{"compound": "RhAgRbKF₆", "space_group": "F4̄3m", "method": "DFT-PBEsol", "remark": "doubtful: the cell and its end members may not have kept one structure", "energy of mixing from Rb2AgRhF6 and K2AgRhF6 in the Fm-3m structure [meV/atom]": 0.402}